Computed values

compound; space group; system; method; remark; result
Al3Ti; I4/mmm; randomly placed interstitial N atoms, 6.2 point defects per 100 sites of the D0₂₂ lattice; r2SCAN on PBEsol geometries; -; density of states at the Fermi level 0.33 states/(eV atom)
amorphous Ni30Al45N25 (a-Ni30Al45N25); -; structure obtained by quenching the liquid; r2SCAN on PBEsol geometries; "its elements have begun to separate, so it may depend on the cell's size; not fully relaxed; a learned potential made the glass"; N(EF) 0.29 states/(eV atom)
CoAl; Pm-3m; randomly placed Al vacancies, 12% Al-site defects, equivalent to 6.1 in every 100 lattice sites, spins initialized ferromagnetically; LDA on PBEsol geometries; not fully relaxed; density of states at the Fermi level 0.48 states/(eV atom)
PtSi; Pnma; free-standing 1.45 nm thick (010) film, number of atomic layers N = 8; PBEsol + non-self-consistent spin-orbit coupling on rescaled r2SCAN geometries; -; density of states at the Fermi level 0.338 states/(eV atom)
amorphous Ru30W45N25 (a-Ru30W45N25); -; structure obtained by quenching the liquid; LDA on PBEsol geometries; a learned potential made the glass; N(EF) 0.60 states/(eV atom)
HfN; Fm-3m; free-standing 0.44 nm diameter [100] nanowire, 6 atoms per unit cell, composition Hf3N3; r2SCAN meta-GGA; "magnetic here, unlike the bulk, perhaps spuriously; another spin state competes"; density of states at the Fermi level 0.546 states/(eV atom)
TaN; Fm-3m; free-standing 0.22 nm thick (100) film, 1-atom-thick layer; r2SCAN meta-GGA; magnetic here, unlike the bulk, perhaps spuriously; density of states at the Fermi level 0.596 states/(eV atom)
ZrSi2; Cmcm; free-standing 0.59 nm diameter [100] nanowire, 6 atoms per unit cell, composition Zr2Si4; r2SCAN meta-GGA; magnetic here, unlike the bulk, perhaps spuriously; density of states at the Fermi level 0.262 states/(eV atom)
Ru; P63/mmc; randomly placed V atoms on Ru sites, N_defects/N_sites = 3.1/100; LDA on PBEsol geometries; -; density of states at the Fermi level 0.81 states/(eV atom)
Cu; Fm-3m; randomly placed F atoms on Cu sites, N_defects/N_sites = 12.0/100; DFT (PBEsol); the lattice partly rebuilt itself on relaxing; density of states at the Fermi level 0.26 states/(eV atom)
Ru2Si; Pnma; free-standing 0.79 nm diameter [010] nanowire, 15 atoms per unit cell, composition Ru10Si5; PBEsol on rescaled r2SCAN geometries; functionals differ widely on its moments; density of states at the Fermi level 0.969 states/(eV atom)
Al; Fm-3m; randomly placed Ti atoms on Al sites, N_defects/N_sites = 2.9/100; DFT (PBEsol); -; density of states at the Fermi level 0.43 states/(eV atom)